According to r2SCAN on HSE06 geometries, Rh substituting for Sn in tetragonal rutile SnO₂ (charge 0, spin 1/2, about D2h symmetry, nucleus: O with 1 Rh at 1.97 Å and 2 Sn at 2.10 Å, 1.97 Å from the atom with the most spin, mean of 2 alike) has a quadrupole coupling eQVzz/h of ¹⁷O of 5.51 MHz and a net spin on the atom (in its Voronoi cell) of 0.107 electrons.
At the HSE06 on r2SCAN geometries level, an O atom (neighbours Ga at 1.94 Å (which has 5 O), Zn at 2.02 Å (4 O), Ga at 2.03 Å (4 O), In at 2.31 Å (4 O); 1.83 Å from the defect) at an O vacancy with one H 3.8 Å away (charge 0; as H on metal; the missing O was bonded to 1 In and 2 Ga; the metals nearest to the vacant site are In at 1.5 Å, Ga at 1.8 Å, Zn at 2.3 Å, Ga at 2.8 Å and Zn at 3.7 Å) in amorphous oxide with a metal composition of In:Ga:Zn = 1:2:1 (remark: a learned potential made the glass; this form is never the stable one in HSE06) shows a net s spin on the atom (in its PAW sphere) of 0.005 electrons and a net p spin on the atom (in its PAW sphere) of 0.070 electrons.
At the r²SCAN level, Si substituting for Hf next to Cu in an interstitial position in m-HfO₂ (charge +3) shows a Bader charge of O (mean over 2 atoms 1.3 Å from the defect's centre) of -1.27 e, a Bader charge of O (one atom 2.2 Å from the defect's centre) of -1.33 e, a Bader charge of O (one atom 2.5 Å from the defect's centre) of -1.49 e, a Bader charge of O (one atom 2.6 Å from the defect's centre) of -1.46 e, a Bader charge of O (one atom 2.7 Å from the defect's centre) of -1.49 e and a Bader charge of O (mean over 2 atoms 2.9 Å from the defect's centre) of -1.18 e.
At the r²SCAN level, a near-interface V_O at the 4H-SiC(1-100)/SiO₂ interface (5.5 Å into the amorphous SiO2 from interface 1, at a site bonded to 2 Si) (remark: one site in one model; the same calculation in HSE06 missed its lab check) shows an effective correlation energy U (charge +1) of -0.45 eV.
At the r2SCAN+rVV10//rev-vdW-DF2 level, the reaction Ni(acac)* + H* → Ni* + Hacac* on Al-terminated NiAl(100) (Hacac: acetylacetone (enol), acac: acetylacetonate) (remark: this method puts whole depositions too far uphill) shows a reaction energy (each species adsorbed separately) of 0.47 eV.
According to DD-r2SCAN, In in an interstitial position in AlAs (in the lowest form on its migration path) (remark: a rival form or path lies close; not checked against measurements) has a relaxation volume (charge +1, Fermi level at the valence band top) of 24.5 Å³ and a relaxation volume (charge +1, Fermi level at the conduction band bottom) of 21.6 Å³.
At the r2SCAN-D4//rev-vdW-DF2 level, solid Ce2(dme)3(hfac)6 (molecular crystal, space group P21/c, 2 formula units per primitive cell, an ordered model of a disordered crystal) (remark: the same calculation in rev-vdW-DF2 missed its lab check on differences between like compounds) shows a static sublimation energy (no vibrations) of 227.4 kJ/mol, a sublimation enthalpy at 298 K (estimated as the static energy minus 2RT) of 222.5 kJ/mol and a D4 dispersion part of the static sublimation energy of 140.8 kJ/mol.
According to r2SCAN on r2SCAN+rVV10 geometries, the adsorbed product of the step Co(C5H5)(CO)* → Co(C5H5)* + CO* (earlier: CoCp(CO)2 dissociates at its bond to CO) on clean (111) surface of aluminum (coverage 0.91 per nm²) (remark: the product may have lower forms) has a work function with the adsorbate of 4.15 eV.
At the DD-RSH-CAM level, K on Zn's site in MgZn3Se4 (P-43m) (an ordered alloy) (remark: this charge state isn't settled) shows a distance from the K atom to its nearest neighbour, Se (charge +3) of 2.94 Å, a displacement of the K atom from the lattice site (charge +3) of 1.45 Å, a distance from the K atom to its nearest neighbour, Se (charge +1) of 2.90 Å, a displacement of the K atom from the lattice site (charge +1) of 1.81 Å, a distance from the K atom to its nearest neighbour, Se (charge 0) of 2.90 Å and a displacement of the K atom from the lattice site (charge 0) of 0.45 Å.
At the HSE level, Cl substituting for O next to Mg substituting for Zr in baddeleyite (ZrO₂) (in its lowest form at each charge) (remark: not checked against measurements) shows a relaxation volume (charge -1, Fermi level at the valence band top) of 7.5 Å³, a relaxation volume (charge -1, Fermi level at the conduction band bottom) of 8.0 Å³, a slope of the formation energy with tensile biaxial strain in the (001) plane (charge -1, Fermi level at the valence band top) of -150 meV/% and a slope of the formation energy with tensile strain under uniaxial stress along [100] (charge -1, Fermi level at the valence band top) of -72 meV/%.
According to r2SCAN+rVV10 on rescaled rev-vdW-DF2 geometries, outward migration of B at the C54-phase TiSi₂(131) surface with mixed Si/Ti termination (axes a < b < c, 1.4 B atoms/nm², from its most stable site 2.15 to 4.3 Å deep to that up to 2.15 Å deep) (remark: not checked against measurements; the saddle leads to a state with a displaced host atom) has an overall barrier (without zero-point energy) of 0.59 eV.
According to BEEF-vdW on rev-vdW-DF2 geometries, an ordered monolayer of the amine C18H39N (R-NH2 → RNH2*, R = octadecyl) on bare Pt(111) (remark: not checked against measurements; a small difference, which magnifies errors) has a reaction energy per added molecule (on going from 3.75 to 4.28 per nm², negative if favourable) of -1.3 eV and a reaction energy per added molecule (on going from 4.28 to 5.00 per nm², negative if favourable) of 0.7 eV.
According to LAK on r2SCAN geometries, an In atom (bonded to 5 O; 3.32 Å from the defect) at interstitial H (charge -1; as H on metal; nearest metals Ga at 1.9 Å, In at 1.9 Å, Ga at 3.0 Å, Ga at 3.2 Å and Ga at 3.3 Å) in amorphous oxide with a metal composition of In:Ga:Zn = 2:3:1 (remark: such values missed their lab check, which had only other elements; a learned potential made the glass; usually not the lowest form at this charge) has a quadrupole coupling C_Q of ¹¹⁵In of 305 MHz.
According to collision theory for hard spheres 5 Å across, the gas-phase ligand exchange Sn(N(CH3)2)4 + AlCl3 → Sn(N(CH3)2)3Cl + Al(N(CH3)2)Cl2 (remark: not checked against measurements; no saddle was found, and the real rate may be far lower; the pair may be trapped as a complex) has a log10 of an upper bound on the rate constant in cm³ molecule⁻¹ s⁻¹ (100 °C, high-pressure limit) of -9.6, a log10 of an upper bound on the rate constant in cm³ molecule⁻¹ s⁻¹ (200 °C, high-pressure limit) of -9.6, a log10 of an upper bound on the rate constant in cm³ molecule⁻¹ s⁻¹ (300 °C, high-pressure limit) of -9.5 and a log10 of an upper bound on the rate constant in cm³ molecule⁻¹ s⁻¹ (400 °C, high-pressure limit) of -9.5.
At the r2SCAN+rVV10 level, a vacuum-separated ZrO₂ (111) slab containing 6 cation layers and constructed from the monoclinic structure (space group P21/c) (bare, doped with 1 La for Zr and 1 interstitial H per 49 Å² cell, dopants in the second cation layer) (remark: not checked against measurements; the k-mesh can miss a band edge) shows an ionisation energy (face near the dopants) of 6.66 eV, an ionisation energy (far face) of 6.63 eV, an electron affinity (face near the dopants) of 2.91 eV, an electron affinity (far face) of 2.88 eV and a calculated band gap (counting any surface states) of 3.75 eV.
At the finite-field PBEsol level, those unreacted Ge-H bonds that were held in place (15 per cell) around the step GeH3* → GeH* + H2(g) (at the two atoms of one dimer (Ge-GeH3 and Ge-H)) on otherwise H-covered Ge(001)-2×1 (2.6 nm² cell) (remark: not checked against measurements; the product may have lower forms; each bond is taken as a local mode) shows a summed infrared intensity of their stretches (after the step, field normal to the surface) of 329 km/mol.
At the transition-state theory with Eckart tunneling on ωB97M-V//ωB97X-D3(BJ) level, HfH₂(CH₃O)₂ + SiH₄ → HfH₃(CH₃O) + SiH₃OCH₃ (gas-phase ligand exchange) (remark: not checked against measurements) shows a log10 of the rate constant in cm³ molecule⁻¹ s⁻¹ (100 °C, high-pressure limit) of -25.8, a log10 of the rate constant in cm³ molecule⁻¹ s⁻¹ (200 °C, high-pressure limit) of -22.2, a log10 of the rate constant in cm³ molecule⁻¹ s⁻¹ (300 °C, high-pressure limit) of -20.2 and a log10 of the rate constant in cm³ molecule⁻¹ s⁻¹ (400 °C, high-pressure limit) of -19.1.
According to PBEsol on r2SCAN geometries, Be in an interstitial position in Hf (P6₃/mmc) (remark: not checked against measurements) has a solution energy (against bulk Be) of 1.82 eV.
According to DD-PBE0 on HSE06 geometries, Ca substituting for Ga next to Cd substituting for Ga in GaN (charge -1, spin 1/2, about Cs symmetry, nucleus: Ga with 4 N at 1.90 to 1.94 Å, 1.9 Å from the atom with the most spin, mean of 2 alike) has a quadrupole coupling eQVzz/h of ⁶⁹Ga of 11.0 MHz and a net spin on the atom (in its Voronoi cell) of -0.005 electrons.
According to LAK on r2SCAN geometries, an In atom (bonded to 6 O; 3.64 Å from the defect) at interstitial H (charge -1; as H on metal; nearest metals In at 2.0 Å, In at 2.0 Å, Ga at 3.0 Å, Ga at 3.2 Å and In at 3.5 Å) in amorphous ternary oxide containing indium and gallium in a mole ratio of 2 to 1 (remark: such values missed their lab check, which had only other elements; a learned potential made the glass; usually not the lowest form at this charge; includes a lasting rearrangement of the glass) has a quadrupole coupling C_Q of ¹¹⁵In of 92 MHz.
At the transition-state theory with Eckart tunneling on PBE0-D3(BJ)//ωB97X-D3(BJ) level, the gas-phase protolysis Pt(CH3)3Cp + N2H4 → Pt(NH2NH)(CH3)2Cp + CH4 (remark: the same calculation in ωB97M-V missed its lab check on rates) shows a log10 of the rate constant in cm³ molecule⁻¹ s⁻¹ (100 °C, high-pressure limit) of -37.2, a log10 of the rate constant in cm³ molecule⁻¹ s⁻¹ (200 °C, high-pressure limit) of -32.7, a log10 of the rate constant in cm³ molecule⁻¹ s⁻¹ (300 °C, high-pressure limit) of -29.6 and a log10 of the rate constant in cm³ molecule⁻¹ s⁻¹ (400 °C, high-pressure limit) of -27.3.
According to DD-r2SCAN, Zr on Si's site next to interstitial O in α-quartz SiO2 (P3221) (in its lowest form at each charge) (remark: depends on the cell's size; not checked against measurements) has a pressure coefficient of the transition level's height above the valence band (-1/-2) of 48 meV/GPa and a pressure coefficient of the transition level's depth below the conduction band (-1/-2) of 81 meV/GPa.
At the RPBE//r2SCAN+rVV10 level, the reaction H2O(g) → O(surface) + H2(g) on H-passivated 4H-SiC(000-1), one H on each outermost C, after 1.0 O per nm² have been taken up (0.98 nm² cell) (remark: r2SCAN+rVV10 missed its lab check on metals; a rebuilt layer, which a real surface needn't reach; on the hexagonally stacked one of this polytype's two terraces) shows a mean reaction energy (from zero up to this coverage) of 0.82 eV.
At the HSE level, an O vacancy near the amorphous SiO₂/β-Ga₂O₃(-201) interface (3.7 Å into the β-Ga2O3 from interface 1, at a site bonded to 3 Ga) (remark: one site in one model) shows a net spin moment (charge state +2) of 0.00 μB and a shortest distance across the vacancy, Ga-Ga (charge state +2) of 3.95 Å.
At the HSE06+D3(BJ) level, a Se vacancy with added O near the interface of amorphous Al₂O₃ on monolayer WSe₂ (1.6 Å into the monolayer WSe2 from interface 1) (remark: one site in one model; includes a wider rearrangement of the stack; an unsure charge correction; not checked against measurements) shows a binding energy (positive if bound) relative to a free O atom (charge -2 before and after) of 7.13 eV and a binding energy (positive if bound) relative to a free O atom (Fermi level at the CBM of monolayer WSe2) of 7.02 eV.
According to rev-vdW-DF2, the reaction Ru(cymene)(chd)* + O* → Ru(cyclo[CH2CHCHCHCHCH])(cymene)* + OH* on Ru(0001) precovered with 7.5 O per nm² (1.59 nm² cell, chd: 1,3-cyclohexadiene, cymene: p-cymene) (remark: this method missed its lab check on clean surfaces' barriers; it binds differently on the clean surface; the clean surface's cell may differ in width) has an energy of the transition state less that on the clean surface, both relative to the gas of 0.01 eV.
According to ωB97M-V//ωB97X-D3(BJ), the reactant complex of the gas-phase abstraction Ru(C2H5)Cp(CO)2 + Cl → Ru(CH3CH)Cp(CO)2 + HCl (doublet) (remark: not checked against measurements) has an enthalpy at 298 K relative to the separated reactants of -83.8 kJ/mol.
At the rev-vdW-DF2 level, C₂H₄ on the Si-terminated PtSi(011) surface (axes b < a < c) with a precoverage of 15.8 Si per nm² (1.58 nm² cell) (remark: the surface itself rearranges; the layer rearranges into a higher form than its reference, and a lower one may exist; the search may have missed a lower arrangement of the layer) shows a shortest bond from adsorbate C to surface Si of 1.91 Å, a C-H bond length within the adsorbate of 1.10 Å and a C-C bond length within the adsorbate of 1.55 Å.
At the HSE level, H interstitial defect in the vicinity of the orthorhombic HfO₂(100)/a-SiO₂ interface (0.7 Å into the amorphous SiO2 from interface 1, bonded to 1 O at charge +1, bonded to 1 Si at charge -1) (remark: one site in one model) shows a net spin moment (charge state 0) of 1 μB, a length of the H atom's shortest bond, to Si (charge state 0) of 1.476 Å, an intrinsic atomic orbital (IAO) charge of the H atom (charge state 0) of -0.16 e and a largest Hirshfeld spin of one atom, on O (charge state 0) of 0.79 μB.
According to r2SCAN on HSE06 geometries, Tc on a lattice site in C (Fd-3m) (charge 0, spin 1/2, about D2d symmetry, nucleus: Tc with 12 C at 1.83 to 2.59 Å, part of the defect and with the most spin) (remark: not checked against measurements) has a quadrupole coupling eQVzz/h of ⁹⁹Tc of -42.4 MHz.
According to HSE, Gd substituting for Y in Y₃Al₅O₁₂ garnet (remark: this charge state isn't settled) has a distance from the Gd atom to its nearest neighbour, O (charge +2) of 2.30 Å, a displacement of the Gd atom from the lattice site (charge +2) of 0.24 Å, a distance from the Gd atom to its nearest neighbour, O (charge 0) of 2.34 Å, a displacement of the Gd atom from the lattice site (charge 0) of 0.00 Å, a distance from the Gd atom to its nearest neighbour, O (charge -1) of 2.37 Å and a displacement of the Gd atom from the lattice site (charge -1) of 0.01 Å.
At the HSE06 on r2SCAN geometries level, an H atom (neighbours Ga at 1.53 Å (which has 3 O); nearest O at 2.58 and 2.63 Å) at an O vacancy with one H 4.6 Å away (charge +1; as H on metal; the missing O was bonded to 1 In and 3 Zn; the metals nearest to the vacant site are Zn at 1.9 Å, Zn at 2.3 Å, In at 2.6 Å, Zn at 2.9 Å and Ga at 3.2 Å) in amorphous InGaZnO4 (cooled at 270 K/ps) (remark: such values missed their lab check, which had only other elements; a learned potential made the glass; includes a lasting rearrangement of the glass) shows a quadrupole coupling C_Q of ²H of 0.090 MHz and a field-gradient asymmetry η of 0.01.